{"compound": "NaDyO2", "space_group": "#141", "method": "r2SCAN shifted to the HSE06 gap", "refractive index at 589 nm (across c)": 1.85, "refractive index at 589 nm (along c)": 1.88}
{"compound": "FeIn2SnO6", "space_group": "#1", "method": "r2SCAN+U shifted to the HSE06 gap", "refractive index at 589 nm (nearly perpendicular to the ab plane)": 2.09, "refractive index at 589 nm (at 13° from a)": 2.14, "refractive index at 589 nm (at 42° from b)": 2.14}
{"compound": "alpha-SrGeO3", "method": "r2SCAN shifted to the HSE06 gap", "refractive index at 589 nm (along b)": 1.67, "refractive index at 589 nm (along a)": 1.67, "refractive index at 589 nm (perpendicular to the ab plane)": 1.75}
{"compound": "CrV(PO4)2", "space_group": "P1", "method": "r2SCAN+U shifted to the HSE06 gap", "refractive index at 589 nm (at 61° from a)": 1.87, "refractive index at 589 nm (at 55° from c)": 1.88, "refractive index at 589 nm (at 29° from a)": 1.92}
{"compound": "K3BiCd2O6", "space_group": "#12", "method": "r2SCAN shifted to the HSE06 gap", "refractive index at 589 nm (perpendicular to the ab plane)": 1.96, "refractive index at 589 nm (along b)": 2.05, "refractive index at 589 nm (along a)": 2.05}
{"compound": "K2Co(H2P2O7)2·2H2O", "space_group": "P-1", "method": "r2SCAN+U shifted to the HSE06 gap", "refractive index at 589 nm (at 43° from a)": 1.51, "refractive index at 589 nm (at 50° from b)": 1.53, "refractive index at 589 nm (at 26° from c)": 1.56}
{"compound": "Ca3PbPo4", "space_group": "#47", "method": "r2SCAN+rVV10 shifted to the HSE06 gap", "refractive index at 589 nm (along a)": 3.58, "refractive index at 589 nm (along b)": 4.65, "refractive index at 589 nm (along c)": 3.55}
{"compound": "Sr(OH)I", "space_group": "Pnma", "method": "r2SCAN shifted to the HSE06 gap", "refractive index at 589 nm (along a)": 1.92, "refractive index at 589 nm (along b)": 1.94, "refractive index at 589 nm (along c)": 1.89}
{"compound": "Pb2HgF6", "space_group": "#71", "method": "r2SCAN shifted to the HSE06 gap", "refractive index at 589 nm (along a)": 1.83, "refractive index at 589 nm (along b)": 1.84, "refractive index at 589 nm (along c)": 1.85}
{"compound": "AcRhH6", "space_group": "#166", "method": "r2SCAN shifted to the HSE06 gap", "refractive index at 589 nm (across c)": 2.52, "refractive index at 589 nm (along c)": 2.53}
{"compound": "BaCu2MnCl8", "space_group": "#12", "method": "r2SCAN+U+rVV10 shifted to the HSE06 gap", "refractive index at 589 nm (at 35° from a)": 1.28, "refractive index at 589 nm (along b)": 1.56, "refractive index at 589 nm (at 33° from c)": 1.89}
{"compound": "tetragonal Lu2Ge2O7", "method": "r2SCAN shifted to the HSE06 gap", "refractive index at 589 nm (across c)": 1.87, "refractive index at 589 nm (along c)": 1.85}
{"compound": "HgC2NH8Br3", "space_group": "#11", "method": "r2SCAN+rVV10 shifted to the HSE06 gap", "refractive index at 589 nm (along b)": 1.81, "refractive index at 589 nm (nearly perpendicular to the bc plane)": 1.87, "refractive index at 589 nm (at 6° from c)": 1.96}
{"compound": "Cs2MnRhS4", "space_group": "#15", "method": "r2SCAN+rVV10 shifted to the HSE06 gap", "refractive index at 589 nm (at 11° from c)": 1.67, "refractive index at 589 nm (at 38° from a)": 1.89, "refractive index at 589 nm (at 7° from b)": 2.78}
{"compound": "KCuP3O9", "space_group": "#1", "method": "r2SCAN shifted to the HSE06 gap", "refractive index at 589 nm (at 41° from c)": 1.48, "refractive index at 589 nm (at 48° from b)": 1.52, "refractive index at 589 nm (at 32° from a)": 1.53}
{"compound": "NiS3O9", "space_group": "#9", "method": "r2SCAN+U shifted to the HSE06 gap", "refractive index at 589 nm (at 25° from c)": 1.63, "refractive index at 589 nm (along b)": 1.68, "refractive index at 589 nm (at 61° from a)": 1.75}
{"compound": "BaTi8O16", "space_group": "P-1", "method": "r2SCAN+U shifted to the HSE06 gap", "refractive index at 589 nm (at 15° from a)": 1.84, "refractive index at 589 nm (at 25° from c)": 2.06, "refractive index at 589 nm (at 5° from b)": 2.20}
{"compound": "CsAg2VO4", "space_group": "#121", "method": "r2SCAN shifted to the HSE06 gap", "refractive index at 589 nm (across c)": 2.12, "refractive index at 589 nm (along c)": 2.14}
{"compound": "SrCa2BiP", "space_group": "#123", "method": "r2SCAN+rVV10 shifted to the HSE06 gap", "refractive index at 589 nm (across c)": 3.55, "refractive index at 589 nm (along c)": 3.78}
{"compound": "C18H22N2O4", "space_group": "#2", "method": "r2SCAN+rVV10 shifted to the HSE06 gap", "refractive index at 589 nm (at 31° from b)": 1.51, "refractive index at 589 nm (nearly perpendicular to the bc plane)": 1.79, "refractive index at 589 nm (at 29° from c)": 1.82}
{"compound": "RbNa2MnH6", "space_group": "#14", "method": "r2SCAN shifted to the HSE06 gap", "refractive index at 589 nm (at 61° from c)": 1.80, "refractive index at 589 nm (at 25° from a)": 1.81, "refractive index at 589 nm (at 6° from b)": 1.84}
{"compound": "Na2Se·5H2O", "space_group": "#63", "method": "r2SCAN+rVV10 shifted to the HSE06 gap", "refractive index at 589 nm (along a)": 1.71, "refractive index at 589 nm (along b)": 1.65, "refractive index at 589 nm (along c)": 1.72}
{"compound": "Rb2TaTe3", "space_group": "P-1", "method": "r2SCAN+rVV10 shifted to the HSE06 gap", "refractive index at 589 nm (at 27° from a)": 2.38, "refractive index at 589 nm (at 33° from b)": 2.49, "refractive index at 589 nm (at 49° from c)": 2.73}
{"compound": "K2TlCdCl5", "space_group": "#71", "method": "r2SCAN+rVV10 shifted to the HSE06 gap", "refractive index at 589 nm (along a)": 1.78, "refractive index at 589 nm (along b)": 1.76, "refractive index at 589 nm (along c)": 1.74}
{"compound": "YbYV2O8", "space_group": "#119", "method": "r2SCAN shifted to the HSE06 gap", "refractive index at 589 nm (across c)": 1.87, "refractive index at 589 nm (along c)": 2.02}
{"compound": "MnS2", "space_group": "#12", "method": "r2SCAN+rVV10 shifted to the HSE06 gap", "refractive index at 589 nm (at 15° from a)": 3.53, "refractive index at 589 nm (along b)": 3.98, "refractive index at 589 nm (at 24° from c)": 4.15, "expt.": "MnS2 (hauerite, Pa-3): refractive index = 2.69 (single crystal, at 671 nm, lithium light)"}
{"compound": "Na3LaAc2Te6", "space_group": "#12", "method": "r2SCAN+rVV10 shifted to the HSE06 gap", "refractive index at 589 nm (at 36° from c)": 2.69, "refractive index at 589 nm (along b)": 2.85, "refractive index at 589 nm (at 47° from a)": 2.85}
{"compound": "CsHo(SeO4)2", "space_group": "#147", "method": "r2SCAN shifted to the HSE06 gap", "refractive index at 589 nm (across c)": 1.62, "refractive index at 589 nm (along c)": 1.64}
{"compound": "CaCu2O3", "space_group": "Cmmm", "method": "r2SCAN shifted to the HSE06 gap", "refractive index at 589 nm (along a)": 3.21, "refractive index at 589 nm (along b)": 2.52, "refractive index at 589 nm (along c)": 1.90}
{"compound": "CaCoTeO6", "space_group": "#9", "method": "r2SCAN+U shifted to the HSE06 gap", "refractive index at 589 nm (at 7° from c)": 2.08, "refractive index at 589 nm (along b)": 2.30, "refractive index at 589 nm (nearly perpendicular to the bc plane)": 2.35}
{"compound": "BiZn2O2(PO4)", "space_group": "#62", "method": "r2SCAN shifted to the HSE06 gap + SOC", "refractive index at 589 nm (along a)": 1.91, "refractive index at 589 nm (along b)": 2.00, "refractive index at 589 nm (along c)": 1.98}
{"compound": "CsMoSbO6", "space_group": "#46", "method": "r2SCAN shifted to the HSE06 gap", "refractive index at 589 nm (along a)": 2.12, "refractive index at 589 nm (along b)": 2.19, "refractive index at 589 nm (along c)": 2.11}